Computed values

compound	symmetry	system	theory	remark	result
Sc3Rh4Zn	R-3m, No. 166	Lu dopant on a Sc site (14-fold site), 1 in every 12 substituted	PBEsol	doubtful: the k-mesh, or the interpolation on it, may be too coarse	D(E) averaged from about 0.4 eV below to about 0.4 eV above EF 0.319 states/eV per atom
RbK2P(110) surface	Fm-3m, No. 225	14.0 Å thick	LDA	-	computed smallest direct gap 0.250 eV
Bi2SeSCl2	Pmc21, No. 26	-	LDA	doubtful: it includes the strain energy of another functional's geometry	mixing enthalpy with respect to Pnma BiSCl and Pnma BiSeCl 5.915 meV/atom
ordered Cd0.25Zn0.75Te(010) surface	Cm, No. 8	10.9 Å thick	HSE06	-	computed energy gap 2.40 eV
Ta3WMo4	P4/mmm, No. 123	neutral antisite Ta on the Mo sublattice (8-fold site), 32-atom cell, chemical potentials of the pure elements	r2SCAN	-	defect formation enthalpy ΔHf 0.48 eV
orthorhombic PtSi	Pnma	(001) surface, 8.9 Å film	r2SCAN	-	D(E) averaged from about 0.2 eV below to about 0.2 eV above EF 0.345 states/eV per atom
ordered Ba0.25Sr0.5Ca0.25Se	P2/m, No. 10	neutral antisite Ca on the Sr sublattice (site 1 of 2), 32-atom cell, chemical potentials of the pure elements	HSE06	-	defect formation enthalpy ΔHf 0.34 eV
BaTa2Se2S4	Cm	-	HSE06	-	computed energy gap 1.74 eV
Mg2ScZn9	C2/m, No. 12	neutral interstitial B atom, simulation box of 36 atoms	PBEsol	-	D(E) averaged from about 0.4 eV below to about 0.4 eV above EF 0.340 states/eV per atom
Zr4IrGa(100) surface	I422, No. 97	13.2 Å thick	r²SCAN-L	-	D(E) averaged from about 0.2 eV below to about 0.2 eV above EF 1.059 states/eV per atom
ordered Ag2Se0.25Te0.75	P1, No. 1	Br dopant on a Te site (site 1 of 3), 1 in every 6 substituted	r2SCAN	-	mean dopant–neighbour distance over the 6 closest atoms 3.043 Å; relative change in mean atomic volume -3.177 %
NbIr8	I4/mmm	neutral Nb-on-Ir antisite (next to 11 Ir and 1 Nb), 27-atom cell, Nb-rich	LDA	doubtful: it includes the strain energy of another functional's geometry	defect formation enthalpy ΔHf -1.65 eV
Mg2Au9(001) surface	C2/m, No. 12	18.7 Å thick	WC	-	E_vac − EF 4.76 eV
Ca2AgAu3Si2S8	P2, No. 3	-	PBEsol	-	formation energy per atom -0.78 eV/atom
LiCd2GaSe4	I-4, No. 82	Pb dopant on a Li site, 1 in every 4 substituted	HSE06	-	energy of substitution 3.60 eV
LaLuTa2N4O2	Fmm2	-	r2SCAN	-	average electron effective mass 0.46 m_e